Formula & Case & Theory & Remark & Surface stress f$_{xx}$ (x along the 4.88 Å cell edge, tensile > 0) [N/m] & Surface stress σ$_s$ perpendicular to the 4.88 Å cell vector (negative if compressive) [N/m] & Magnitude of the surface shear stress along the 4.88 Å cell edge [N/m] \\
\hline
unsupported orthorhombic TiO$_2$(110) film (α-PbO$_2$ type, Pbcn, 4 cation layers) & indexed on a 4.5 × 5.5 × 4.9 Å cell, with 3 H2O taken up on each face per 35 Å² cell & r²SCAN+rVV10 & not checked against measurements & -0.34 & -0.04 & 0.07 \\